Calculated properties

* PbS [P63mc], (10-10) surface, 14.2 Å film: PW91 EA 4.26 eV; vs expt.: PbS (Fm-3m): electron affinity = 4.6 eV (300 K)
* weberite Na2NiGaF7: DFT-PBEsol (remark: not the ground state) mean atomic volume 12.3 Å³ per atom
* tetragonal tungsten disilicide [I4/mmm, tetragonal]: DFT-PBE DOS within ~0.4 eV of EF 0.133 states/eV per atom
* Pt3Ni5Ge2Si2 [P3m1, trigonal], point defect Zn_{Pt} (next to 3 Ge, 3 Ni, 3 Pt and 1 Si), 16.7% Zn: DFT-PBEsol DOS within ~0.4 eV of EF 0.421 states/eV per atom
* ordered In0.6Al0.4As [Cm, monoclinic]: DFT-PBE unit cell dimension a 14.04 angstrom, unit-cell parameter b 4.242 angstrom, cell length c 10.39 angstrom
* corundum-type In2O3 [R-3c]: DFT-PBE theoretical density 6.963 g/cm³, average nearest-neighbor distance 2.156 angstrom, unit cell dimension a 5.575 angstrom, cell length c 14.76 angstrom, avg. distance from In to its 6 NNs 2.222 angstrom; vs expt.: density = 7.311 g/cm³ (hexagonal), a = 5.487, c = 14.51 Å (α, corundum)
* ordered Ga0.6Al0.4As [Cm, monoclinic], point defect Fe_{Ga} (site 1 of 3), 1 in 9: MACE-MPA-0+D3(BJ) (machine-learned potential) ΔE_sub 1.47 eV
* ordered Ta0.5Nb0.5P [Imm2, orthorhombic], point defect V_{Ta}×, 36-atom cell, from the pure elements: rev-vdW-DF2 (remark: doubtful: it includes the strain energy of another functional's geometry) ΔEf 4.30 eV
* BiSb3Te6 [Cm, monoclinic], point defect As_{Te} (site 4 of 6), 1 in 18: PET-MAD-S 1.6+D3(BJ) (machine-learned potential) ΔE_sub 0.60 eV
* BN [F-43m], Si substituting for B, 1 in 27: hybrid DFT (HSE06) (remark: doubtful) net spin magnetisation per cell 0.250 μB, largest on-site spin moment 0.008 μB
* bcc molybdenum(1 1 0) slab, 13.2 Å film: DFT (LDA) specific surface energy 3.27 J/m^2; vs expt.: Mo (bcc, Im-3m): mean surface energy = 2.2 J/m²
* CuPt-ordered Ga0.5Al0.5As(11-20) slab, 6.0 Å film: HSE06@PBE calculated minimum direct band gap 1.025 eV